First-principles data

Compound, Space group, System, Method, Remark, Result
Zr₆CN₃, R3, -3% biaxial strain in the (0001) plane, r2SCAN, -, density of states within about 0.2 eV of the Fermi energy 0.597 states/eV per atom; energy relative to the unstrained structure 35.89 meV/atom; average of the two in-plane principal stresses (tension taken as positive) -13.29 GPa
PbGe, F4̄3m, -, AM05, -, density of states within about 0.2 eV of the Fermi energy 0.191 states/eV per atom; mean Fermi speed 7.921 10⁵ m/s
TaMoS₄, -, "two-dimensional (2D) nanosheet, -0.5% uniaxial strain in its plane, at right angles to a shortest lattice vector", PBEsol, -, "density of states within about 0.2 eV of the Fermi energy 0.449 states/eV per atom; energy relative to the unstrained structure 0.332 meV/atom; in-plane uniaxial stress (+ tensile, − compressive) -0.575 N/m"
Ti₃NiSi₄, Pm, +0.75% uniaxial strain along [001], LDA, -, density of states within about 0.2 eV of the Fermi energy 0.511 states/eV per atom; energy relative to the unstrained structure 0.204 meV/atom; uniaxial stress (tension positive) 0.369 GPa
LaPt₃Ga₂, P6/mmm, +1% biaxial strain in the (0001) plane, r2SCAN+rVV10, -, density of states within about 0.2 eV of the Fermi energy 0.329 states/eV per atom; energy relative to the unstrained structure 3.384 meV/atom; average of the two in-plane principal stresses (tension taken as positive) 2.797 GPa
SnSi₃C₂Ge₂, Cm, "+2% uniaxial strain along [001], other dimensions held", PBE, -, density of states within about 0.2 eV of the Fermi energy 0.112 states/eV per atom
VSiC₂, P6₃mc, "-2.25% uniaxial strain along [1-100], other dimensions held", vdW-DF-cx, -, density of states within about 0.2 eV of the Fermi energy 0.484 states/eV per atom
GeSb₂Se₄, R3̄m, -, rev-vdW-DF2, -, density of states within about 0.2 eV of the Fermi energy 0.261 states/eV per atom; ΔE (vs. I4̄m2 phase) 97.76 meV/atom
WNbS3Te, P3m1, -, LDA, -, density of states within about 0.2 eV of the Fermi energy 0.459 states/eV per atom
LaMnAu₂, P4/mmm, -, revPBE, -, density of states within about 0.2 eV of the Fermi energy 0.644 states/eV per atom; mean Fermi speed 4.452 10⁵ m/s; spin polarisation near the Fermi level -21.51 %; maximum local spin moment 3.922 μ_B
Pt₃NiSi₄, Pm, +1% biaxial strain in the (001) plane, PBEsol, -, density of states within about 0.2 eV of the Fermi energy 0.253 states/eV per atom; energy relative to the unstrained structure 2.486 meV/atom; average of the two in-plane principal stresses (tension taken as positive) 2.804 GPa
cubic perovskite SrNbO3, Pm-3m, -, SCAN, -, density of states within about 0.2 eV of the Fermi energy 0.247 states/eV per atom
V₂O₅, I4/mmm, on the lattice of Ta2O5, PBE, -, density of states within about 0.2 eV of the Fermi energy 0.389 states/eV per atom
orthorhombic OsB2, Pmmn, -, rSCAN, -, density of states within about 0.2 eV of the Fermi energy 0.184 states/eV per atom
CaRu₂HfO₆, R32, on the lattice of CaAl2HfO6, PBEsol, -, density of states within about 0.2 eV of the Fermi energy 0.625 states/eV per atom; spin polarisation near the Fermi level -9.68 %; maximum local spin moment 0.446 μ_B
L11 NiCu, R3̄m, -2% biaxial strain in the (0001) plane, WC, doubtful, density of states within about 0.2 eV of the Fermi energy 0.787 states/eV per atom
CaSnO₂Se, Amm2, -, LDA, doubtful, density of states within about 0.2 eV of the Fermi energy 0.070 states/eV per atom
CaZn₂Cu₃, Cmmm, -, PBEsol, "doubtful: the k-mesh, or the interpolation on it, may be too coarse", density of states within about 0.2 eV of the Fermi energy 0.453 states/eV per atom
Li₂Pt, P6/mmm, -, PBE, -, density of states within about 0.2 eV of the Fermi energy 0.237 states/eV per atom; mean Fermi speed 8.065 10⁵ m/s
CdO, Fm-3m, at 3 GPa, TPSS, doubtful, density of states within about 0.2 eV of the Fermi energy 0.039 states/eV per atom
Zr₂Se₃Te, Cm, +1% biaxial strain in the (100) plane, PBE+D3(BJ), -, density of states within about 0.2 eV of the Fermi energy 0.125 states/eV per atom; energy relative to the unstrained structure 1.554 meV/atom; average of the two in-plane principal stresses (tension taken as positive) 1.030 GPa
CuSnO₂, P4/nmm, -, LDA, -, density of states within about 0.2 eV of the Fermi energy 0.390 states/eV per atom
CuAl₂, I4/mmm, +2.4% biaxial strain in the (001) plane, SCAN, -, density of states within about 0.2 eV of the Fermi energy 0.372 states/eV per atom; mean Fermi speed 10.99 10⁵ m/s
TaAl, Cmmm, -, PBE, -, density of states within about 0.2 eV of the Fermi energy 0.362 states/eV per atom; mean Fermi speed 5.625 10⁵ m/s; G_VRH 64.17 GPa; Hill-averaged Young's modulus 169.4 GPa; Poisson's ratio (Hill) 0.320; longitudinal wave velocity of the polycrystalline aggregate 4.863 km s⁻¹